Task: estimate the r2SCAN result for Pd<sub>5</sub>ZnBi (space group #123).
Answer: DOS within ~0.4 eV of E<sub>F</sub> 0.519 states/eV per atom

Task: estimate the r2SCAN+D3(BJ)-ATM result for Ba<sub>2</sub>Cd (space group #139).
Answer: DOS within ~0.4 eV of E<sub>F</sub> 0.946 states/eV per atom

Task: estimate the HISS result for an Y<sub>La</sub> center in La<sub>3</sub>HfSb<sub>5</sub> (space group #193) (1 out of 12).
Answer: DOS within ~0.4 eV of E<sub>F</sub> 0.241 states/eV per atom

Task: estimate the LDA result for a Ge<sub>Sn</sub> center in Ti<sub>5</sub>Sn<sub>3</sub> (space group #193) (1 out of 12).
Answer: DOS within ~0.4 eV of E<sub>F</sub> 0.946 states/eV per atom